Calculated properties

hafnium diphosphide (Pnma, orthorhombic) by r²SCAN → density 8.11 g/cm³, cohesive energy 5.39 eV/atom, states at Fermi level 0.11 per eV per atom; vs experiment: density 8.165 g/cm³ (X-ray)